GW (G0W0 from PBE) predicts that Sc2InAlN4 (P2/m) has a calculated bandgap energy of 2.55 eV.

PW91 predicts that a two-dimensional crystal of GaS (uniaxial ε = -0.8% along the shortest lattice translation) has an E_vac − E_CBM of 4.05 eV.